Computed values

rutile-phase TiO2 containing 2 In in place of Ti and 2 F in place of O per 8 formula units, lowest arrangement found, stress-free, space group Amm2, the ideal rutile cell's axes a ≤ b by DFT-LDA (remark: not checked against measurements) => lattice constant a 4.646 Å, lattice constant b 4.646 Å, lattice constant c 3.028 Å, volume per formula unit 32.64 Å³, largest deviation of a cell angle from 90° 3.0 degrees
HfO2 (polar orthorhombic, No. 29) doped with Lu and Ta on 12.5% and 12.5% of the cation sites respectively, at zero stress, one Hf24Lu4Ta4O64 SQS realization, spatially uniform switching, roles of polar and spacer layers exchanged by GGA-PBEsol (remark: the same calculation in r2SCAN+rVV10 missed its lab check; another path to the same state is lower; real films switch at far lower fields) => intrinsic coercive field from the path's steepest slope (forward) 13.6 MV/cm, intrinsic coercive field from the path's steepest slope (backward) 15.3 MV/cm
monoclinic HfO2 (P21/c), C on O's site, on the O site with 4 Hf neighbours at a mean 2.20 Å, net spin 0 μB at charge 0 and 1 μB at charge -1 by DD-r2SCAN (remark: one charge is never the lowest (negative U); a lower electronic state was found; one vibration describes it poorly; such values missed their lab check) => Huang Rhys factor (charge 0, from the geometry of charge -1) 49, effective phonon energy (charge 0, along the 0/-1 configuration coordinate) 38 meV, effective phonon energy (charge -1, along the 0/-1 configuration coordinate) 31 meV
attack of aqueous F⁻ that breaks the Si–Si bond of the SiGe cluster model SiH(GeH3)2-SiH3, microsolvated by 3 extra waters, 1 mol/L etchant, associative route by r2SCAN-D4/SMD//B3LYP-D4 (remark: this method missed its lab check; the change with temperature is unreliable) => log10 of the Eyring rate per bond in s⁻¹ (80 °C, 1 mol/L of etchant) -5.4